Simulation summary

Within Hartree-Fock, AgZnAsO4 (space group I-4) is found to have a volume per atom of 16.1 A^3/atom.
La1 Si4 Y3 (space group Cm, monoclinic) (Cm-type order, 44% pairs of dissimilar atoms) was studied in r2SCAN+D3(BJ), where its enthalpy of formation equals -0.87 eV per atom.
Within r2SCAN+rVV10, Pt1 S4 V1 (space group P$\bar{3}$m1, trigonal) is found to have a maximum site-projected spin moment of 1.297 Bohr magnetons.
Ca1 Cu2 Ge1 Te4 (space group I$\bar{4}$2m, tetragonal) was studied in GGA-PBEsol, where its computed bandgap equals 0.54 eV.
Ba1 Cu2 Ge1 S4 (space group I222, orthorhombic) was studied in DFT-LDA (remark: doubtful: the gap is so narrow that the bands may be inverted), where its electron effective mass m* equals 0.35 mₑ.
BiOF (space group R-3m) (+1.5% shear strain between [1-100] and [0001]) was studied in r2SCAN+D4, where its elastic strain energy equals 0.361 meV atom⁻¹ and its τ$_{shear}$ equals 0.506 GPa.
Within SCAN+rVV10, C10 Cl4 N4 S4 (space group P2$_1$/c, monoclinic) (remark: doubtful: it includes the strain energy of another functional's geometry) is found to have an enthalpy of formation of 0.06 eV per atom.
Nb1 Pd2 (space group Immm, orthorhombic) ((001)-plane biaxial strain: +2.4%) was studied in r²SCAN, where its volume per atom equals 16.1 A^3/atom.